one nickel atom on an unsupported 1H-phase TaS₂ monolayer with one sulfur vacancy on the upper side, at its deepest site; rev-vdW-DF2; out-of-plane position relative to the sheet center plane: -1.73 Å; Ni Bader charge: 0.17 e; atomic moment of nickel by Hirshfeld analysis: 0.00 μB; M_tot: 0 μB; minimum Ni–S separation: 2.11 Å; minimum Ni–Ta separation: 2.62 Å
nitrogen vacancy near the interface of (0001)-oriented Al₀.₂₅Ga₀.₇₅N with Al₂O₃, 4.0 Å into the Al0.25Ga0.75N from interface 1, the Ga face, (0001), of Al0.25Ga0.75N against Al2O3, at a site bonded to 2 Al + 2 Ga; HISS (remark: one site in one model; a metastable level in HSE06; the same calculation in HSE06 missed its lab check); +3/+2 trap level above the Al₀.₂₅Ga₀.₇₅N valence band edge: 1.04 eV; +2/+1 trap level above the Al₀.₂₅Ga₀.₇₅N valence band edge: 1.05 eV